First-principles data

We ran r2SCAN+D3(BJ) on a sheet of monoclinic HfTeSe$_{4}$ in P2/m, #10 (1-layer slab) and found that its EA is 4.55 eV.
We ran BEEF-vdW on the (100) orthorhombic ordered Na$_{0.8}$Li$_{0.2}$I surface in Immm, #71 (thickness t = 8.9 Å) and found that its EA is 2.88 eV.
We ran PBEsol on the (001) tetragonal Cs$_{2}$CaF$_{4}$ surface in I4/mmm, #139 (thickness t = 22.1 Å) and found that its EA is 0.57 eV.
We ran BEEF-vdW on the (11-20) rhombohedral In$_{5}$N$_{2}$PAs$_{2}$ surface in R3m, #160 (thickness t = 7.9 Å) and found that its EA is 4.75 eV.
We ran HISS on the (110) orthorhombic CaPtAs surface in Pmc2$_{1}$, #26 (thickness t = 11.7 Å) and found that its EA is 3.50 eV.
When the (010) monoclinic ordered Ga$_{0.2}$Al$_{0.8}$P$_{0.8}$As$_{0.2}$ surface in Cm, #8 (thickness t = 3.9 Å) is calculated with PBEsol, the EA is 3.84 eV.
We ran LDA on a sheet of monoclinic tin sesquioxide in C2/m, #12 (2L) and found that its EA is 3.87 eV.
When a sheet of PdSnSe$_{4}$ is calculated with HSE06, the EA is 4.96 eV.
When the (11-20) rhombohedral InGa$_{3}$BP$_{5}$ surface in R3m, #160 (thickness t = 5.7 Å) is calculated with PBEsol (remark: doubtful: the cells may differ in a second way, such as a distortion that only some of them made, so their differences needn't come from the stated change), the EA is 4.80 eV.
When a chlorine dopant on an oxygen site (site 1 of 3) in a sheet of SnI$_{2}$O$_{6}$F$_{2}$ (1/18 substitution) is calculated with PBEsol (remark: doubtful), the EA is 5.40 eV.
We ran r2SCAN+D3(BJ) on the (010) monoclinic scandium dioxide surface in C2/m, #12 (thickness t = 10.1 Å) and found that its EA is 1.53 eV.
We ran BEEF-vdW on a sheet of monoclinic ordered PtS$_{1.5}$Se$_{0.5}$ in P2$_{1}$/m, #11 (1-layer slab) and found that its EA is 4.74 eV.
When the (100) tetragonal Sc$_{2}$InN$_{3}$ surface in P4/nmm, #129 (thickness t = 6.4 Å) is calculated with MS-B86bl, the EA is 3.22 eV.
We ran HISS on the (100) monoclinic MnAuO$_{3}$ surface in P2$_{1}$/m, #11 (thickness t = 8.9 Å) (remark: not the ground state) and found that its EA is 7.69 eV.
We ran SCAN+rVV10 on a (100) film of HgTlCl (about 9 Å thick (on the ordered crystal's own axes)) and found that its EA is 3.92 eV.
We ran HISS on the (010) monoclinic ordered In$_{0.8}$Al$_{0.2}$P$_{0.4}$Sb$_{0.6}$ surface in Cm, #8 (thickness t = 8.7 Å) and found that its EA is 3.71 eV.
When the (10-10) trigonal KRhTe$_{2}$ surface in P-3m1, #164 (thickness t = 10.6 Å) is calculated with HSE03+SOC, the EA is 3.84 eV.
We ran r2SCAN+rVV10 on the (010) monoclinic Pb$_{3}$SSe$_{2}$ surface in C2/c, #15 (thickness t = 12.8 Å) and found that its EA is 3.51 eV.
When the (100) tetragonal KLiS surface in P4/nmm, #129 (thickness t = 12.8 Å) is calculated with LDA, the EA is 2.00 eV.
We ran mTASK on a sheet of trigonal Hf$_{2}$ZrS$_{3}$Se$_{3}$ in P31m, #157 (2L) (remark: doubtful) and found that its EA is 4.65 eV.
When the (11-20) trigonal InGeGaTe$_{3}$ surface in P3m1, #156 (thickness t = 4.2 Å) is calculated with HSE06 (remark: doubtful: this k-mesh is coarse for a metal), the EA is 4.21 eV.
We ran r2SCAN on the (11-20) trigonal TlCdInBr$_{6}$ surface in P312, #149 (thickness t = 14.0 Å) and found that its EA is 4.18 eV.
When the (100) orthorhombic ordered AlP$_{0.4}$Sb$_{0.6}$ surface in Imm2, #44 (thickness t = 4.2 Å) is calculated with PBEsol, the EA is 3.87 eV.
When the (11-20) rhombohedral ordered Hg$_{0.75}$Zn$_{0.25}$Te surface in R3m, #160 (thickness t = 11.3 Å) is calculated with PBEsol+D3, the EA is 4.02 eV.